First-principles data

Q: What does r2SCAN meta-GGA give for Te-for-As substitution at the Pd/GaAs interface, Pd(001) on GaAs(001) (sheet concentration of 0.78×10¹⁴ atoms/cm²) (remark: the reference site may not be converged; an idealized interface; this method failed its lab check on Si and Ge)?
A: The energy to transfer the dopant from the GaAs interior to the interface is -0.80 eV.

Q: What does r2SCAN meta-GGA give for In_Si at the Ti5Si3(0001)/Si(111) interface (sheet concentration of 0.65×10¹⁴ atoms/cm²) (remark: another sort of site lies lower; the contact is strongly strained; an idealized interface; this method failed its lab check)?
A: The interfacial segregation energy (Si bulk reference) is -1.51 eV and the energy to transfer the dopant from the Ti5Si3 interior to the interface is -1.73 eV.

Task: estimate the HSE06 hybrid DFT result for indium occupying the germanium site at the interface of GaAs grown on (110)-oriented germanium (sheet concentration of 1.46×10¹⁴ atoms/cm²).
Answer: interfacial segregation energy (Ge bulk reference) -0.18 eV

Task: estimate the HSE06 hybrid DFT result for O substituting for P at the TiN(001)/InP(001) interface (sheet concentration of 1.43×10¹⁴ atoms/cm²) (remark: a nearly equal site gives another shift; the reference site may not be converged; this method puts another site lower; a lone dopant may differ; an idealized interface; the same calculation in r2SCAN failed its lab check on Si and Ge).
Answer: energy to transfer the dopant from the InP interior to the interface -1.60 eV

Task: estimate the r2SCAN meta-GGA result for interstitial Cu at the SiO2/4H-SiC(0001) interface (sheet concentration of 1.74×10¹⁴ atoms/cm²) (remark: an idealized interface; this method failed its lab check).
Answer: interface segregation energy relative to bulk 4H-SiC -3.21 eV

Task: estimate the r2SCAN meta-GGA result for interstitial Br at the Ge/Si(001) interface (sheet concentration of 0.84×10¹⁴ atoms/cm²).
Answer: interfacial segregation energy (Si bulk reference) -0.41 eV and interfacial segregation energy (Ge bulk reference) 0.02 eV

Q: What does r2SCAN meta-GGA give for tin occupying the germanium site at the interface of GaAs grown on (001)-oriented germanium (sheet concentration of 1.55×10¹⁴ atoms/cm²)?
A: The interfacial segregation energy (Ge bulk reference) is -0.20 eV and the change in the band offsets of GaAs relative to Ge is -0.01 eV.

Q: What does r2SCAN meta-GGA give for Ga in place of Si at the interface of CoSi2(111) on Si(111), type A (0.65×10¹⁴ per cm²) (remark: the contact is strongly strained; an idealized interface; this method failed its lab check)?
A: The interfacial segregation energy (Si bulk reference) is -0.68 eV and the energy to transfer the dopant from the CoSi2 interior to the interface is -0.68 eV.

Q: What does r2SCAN meta-GGA give for P-for-Si substitution at the abrupt interface of SiO2 with (001)-oriented Si (sheet concentration of 1.69×10¹⁴ atoms/cm²) (remark: an idealized interface; this method failed its lab check)?
A: The interfacial segregation energy (Si bulk reference) is -0.22 eV.

Task: estimate the r2SCAN meta-GGA result for the Ge/Si0.25Ge0.75(001) heterojunction with an interfacial Ge or Si atom replaced by S (sheet concentration of 1.59×10¹⁴ atoms/cm²) (remark: the alloy is an ordered stand-in).
Answer: energy to transfer the dopant from the Si0.25Ge0.75 interior to the interface -0.01 eV, interfacial segregation energy (Ge bulk reference) -0.18 eV and partitioning energy (bulk Ge minus bulk Si0.25Ge0.75) 0.17 eV

Q: What does r2SCAN meta-GGA give for Pt substituting for Er at the Er3Si5(11-21)/Si(001) interface (sheet concentration of 1.69×10¹⁴ atoms/cm²) (remark: another sort of site lies lower; an idealized interface; this method failed its lab check)?
A: The energy to transfer the dopant from the Er3Si5 interior to the interface is -0.45 eV and the change in electron barrier height upon doping is 0.07 eV.

Q: What does r2SCAN meta-GGA give for P in place of Ge or Si at the interface of Si0.5Ge0.5 on Ge(001) (1.55×10¹⁴ per cm²) (remark: the alloy is an ordered stand-in)?
A: The interfacial segregation energy (Ge bulk reference) is -0.22 eV, the energy to transfer the dopant from the Si0.5Ge0.5 interior to the interface is 0.06 eV and the transfer energy from bulk Ge to bulk Si0.5Ge0.5 is -0.28 eV.

Q: What does r2SCAN meta-GGA give for nickel in an interstitial site at the dimer-containing SiO2/Si(001) interface (sheet concentration of 1.69×10¹⁴ atoms/cm²) (remark: another sort of site lies lower; an idealized interface; this method failed its lab check)?
A: The interfacial segregation energy (Si bulk reference) is -0.22 eV and the ΔV_dopant (electron energy, SiO2 − Si) is -0.02 eV.

Q: What does r2SCAN meta-GGA give for indium occupying the silicon site at the interface of GaP grown on (001)-oriented silicon (sheet concentration of 1.69×10¹⁴ atoms/cm²)?
A: The interfacial segregation energy (Si bulk reference) is -0.82 eV.

Task: estimate the r2SCAN meta-GGA result for N_Si at the Ti5Si3(10-11)/Si(001) interface (sheet concentration of 1.69×10¹⁴ atoms/cm²) (remark: another sort of site lies lower; the contact is strongly strained; an idealized interface; this method failed its lab check).
Answer: interfacial segregation energy (Si bulk reference) -4.53 eV, energy to transfer the dopant from the Ti5Si3 interior to the interface -3.57 eV and transfer energy from bulk Si to bulk Ti5Si3 -0.96 eV

Task: estimate the r2SCAN meta-GGA result for Te substituting for N at the ZrB2(0001)/GaN(0001) interface (sheet concentration of 2.85×10¹⁴ atoms/cm²) (remark: the reference site may not be converged; a lone dopant may differ; an idealized interface; this method failed its lab check on Si and Ge).
Answer: energy to transfer the dopant from the GaN interior to the interface -2.38 eV